Compound  Symmetry  System  Theory  Remark  Result
Ba3FeMo2O12  C2/c  -  r2SCAN+U  -  incompressibility 64 GPa
MgNiAs  Pnma  (210) surface  the study of adsorption in HSE06 (starting from r2SCAN+rVV10's structures)  -  adsorption energy E_ads of H at the HSE06 level -0.24 eV
tetragonal RaHgTe₂  I4/mcm, tetragonal  (213)-oriented surface  r2SCAN+rVV10  perhaps lowered by a distortion  surface energy per unit area 0.4 J m⁻²
La5ThNbO12  P1  -  r²SCAN  -  formation energy per atom -3.7 eV/atom